First-principles data

r2SCAN+rVV10 gives the reaction Hf(NMe2)4 → C8H23HfN4* + H* (by C-H scission; Hf(NMe2)4 = tetrakis(dimethylamido)hafnium) at a full inhibitor layer of benzenethiol (bound by PhSH → C6H5S* + ½ H2; 1.9 per nm²) on clean Ru(0001) surface (1.57 nm² surface unit cell) (remark: the inhibitors move aside, over an unknown barrier) a transition-state C–H distance (reacting atoms) of 2.21 Å, a transition-state H–Ru distance (reacting atoms) of 1.68 Å and a transition-state C–Ru distance (reacting atoms) of 3.77 Å.
r2SCAN+rVV10 predicts that the reaction Mo(cht)(CO)3 → C10H7MoO3* + H* (by C-H scission; Mo(cht)(CO)3 = tricarbonyl(cycloheptatriene)molybdenum) at a full inhibitor layer of aniline (bound by aniline → C6H6N* + ½ H2; 2.7 per nm²), less one molecule per cell, on clean W(110) surface (1.48 nm² surface unit cell) has a transition-state C–H distance (reacting atoms) of 1.60 Å, a transition-state H–W distance (reacting atoms) of 1.92 Å and a transition-state C–W distance (reacting atoms) of 2.19 Å.
r2SCAN+rVV10 gives the reaction Ta(NtBu)(NMe2)3 → C10H26N4Ta* + H* (by C-H scission; Ta(NtBu)(NMe2)3 = (tert-butylimido)tris(dimethylamido)tantalum) at a full inhibitor layer of aniline (bound by aniline → C6H6N* + ½ H2; 5.4 per nm²), less one molecule per cell, on bare Cu(111) (1.48 nm² cell) a transition-state C–H distance (reacting atoms) of 1.75 Å, a transition-state H–Cu distance (reacting atoms) of 2.34 Å and a transition-state C–Cu distance (reacting atoms) of 3.44 Å.